Simulation summary

According to r2SCAN+rVV10, single Rh atom on freestanding h-BN monolayer with a 21.8° tilt grain boundary of pentagon-heptagon (5-7) pairs containing B-B bonds (remark: this method missed its lab check) has an E_sheet + E_free atom − E_sheet+atom at the most stable site of 2.35 eV, a transition-state energy for penetration relative to the free atom of 0.85 eV, an E_f at the lowest-energy site (μ_Rh = bulk Rh) of 3.43 eV, an E_f of the penetration transition state (μ_Rh = bulk Rh) of 6.64 eV, an energy at the global minimum site vs. adatom on the pristine sheet of -1.35 eV and a relative energy of the pass-through transition state (zero: adatom on pristine sheet) of 1.86 eV.

According to HSE06+rVV10 on r2SCAN+rVV10 geometries, one Fe atom on free-standing monolayer 1H-WSe2 with a vacancy of one W and three of its Se neighbours (cut from the upper face) (remark: the same calculation in r2SCAN+rVV10 missed its lab check) has an E_sheet + E_free atom − E_sheet+atom at the most stable site of 4.31 eV and an energy at the global minimum site vs. adatom on the pristine sheet of -3.96 eV.

According to RPBE on r2SCAN+rVV10 geometries, one Ni atom adsorbed on free-standing monolayer h-BN perforated by a six-atom (one-ring) hole (remark: the same calculation in r2SCAN+rVV10 missed its lab check) has an E_sheet + E_free atom − E_sheet+atom at the most stable site of 4.75 eV and an energy at the global minimum site vs. adatom on the pristine sheet of -4.32 eV.

At the r2SCAN+rVV10 level, one Au atom on a free-standing 1H-MoS2 sheet with an O impurity on one S site of the upper surface (remark: this method missed its lab check) shows an E_sheet + E_free atom − E_sheet+atom at the most stable site of 1.04 eV, a transition-state energy for penetration relative to the free atom of 4.77 eV, an E_f at the lowest-energy site (μ_Au = bulk Au) of 2.78 eV, an E_f of the penetration transition state (μ_Au = bulk Au) of 8.58 eV, an energy at the global minimum site vs. adatom on the pristine sheet of 0.00 eV and a relative energy of the pass-through transition state (zero: adatom on pristine sheet) of 5.81 eV.